Calculations on the band of the O-H stretch of weakly hydrogen-bonded OH bonded to Si (one mode per cell) on a-SiO2 (4.1 OH/nm²) (1.5 nm² cell) with PBEsol (remark: such values missed their lab check in r2SCAN+rVV10; one small patch, and a learned potential made the glass) yield a harmonic vibrational frequency of 3610 1/cm.
With rev-vdW-DF2, we obtain for the band of the symmetric N-H stretch of NH2 bonded to Si (one mode per cell) at the reacting site after the step N-H* + SiMe3(NMe2) → N-SiMe3* + HNMe2 on (2×1)-reconstructed Si(100) surface with each dimer capped by one NH2 and one H and all NH2 on the same side of the row (1.2 nm² cell) (remark: the product may have lower forms) a harmonic vibrational frequency of 3353 1/cm.
With PBEsol at r2SCAN's lattice, we obtain for a defect pair of a boron substitutional on carbon and a carbon interstitial (B_C–C_i) in 4H-SiC (4H polytype, charge -1, Cs symmetry, local vibrational mode: the 2nd highest of 3 found about its light atoms) a harmonic frequency of 1038 1/cm.
With RPBE at r2SCAN's lattice, we obtain for a defect pair of a carbon substitutional on silicon and a hafnium substitutional on silicon (CSi–HfSi) in beta-Si3N4 (#176) (charge -3, C1 symmetry, local vibrational mode: the highest of 2 found about its light atoms, mainly a stretch of N-C) (remark: the defect has a further local mode, which wasn't calculated) a harmonic frequency of 1251 1/cm.
With rev-vdW-DF2, we obtain for the band of the antisymmetric deformation of CH3 bonded to N (mixed with the antisymmetric deformation of CH3 bonded to Si; 4 modes per cell) at the reacting site after the step SiMe3(NMe2) → SiMe3* + NMe2* on (0001)-oriented α-Al2O3 with a bare surface (1.4 nm² cell) (remark: such values missed their lab check in r2SCAN+rVV10; the product may have lower forms) a mean harmonic wavenumber weighted by IR intensity of 1433 1/cm.
With r2SCAN, we obtain for hydrogen at an interstitial site (H_i) in monoclinic HfO2 (charge -1, C1 symmetry, local vibrational mode: the 3rd highest of 3) a harmonic frequency of 1006 1/cm.
With rev-vdW-DF2, we obtain for the band of the bend of GeH bonded to three Ge (2 modes per cell) at the reacting site before the step O-H* + Hf(NMe2)4 → O-Hf(NMe2)3* + HNMe2 on (2×1)-reconstructed Ge(100) surface with each dimer capped by one OH and one H and all OH on the same side of the row (1.3 nm² cell) a mean harmonic wavenumber weighted by IR intensity of 509 1/cm.